Compound; Space group; System; Functional; Remark; Magnetic moment [μ_B/atom]
FeNi5; P4/mmm, #123; (110) slab, 3.5 Å thick film; r2SCAN; -; 1.15
SmCo2Si2; I4/mmm, #139; (101) slab, 3.6 Å thick film; PBEsol+SOC; doubtful; 1.12
PtNi5; P-3m1, #164; (10-10) slab, 8.9 Å thick film; HSE06; -; 0.80
Ni5Cu; P4/mmm, #123; -; r2SCAN+rVV10; -; 0.57
FeF2; -; (001)-cut slab, t ≈ 10 Å, outermost F atoms replaced with Cl; PBEsol; -; 1.33
Mo4AlS8; I-4m2, #119; -; HSE06; -; 0.08
U2SbN2; P-3m1, #164; -; HSE06; -; 0.61
CuFeCoSnGe; Pmma, #51; -; r2SCAN; -; 0.39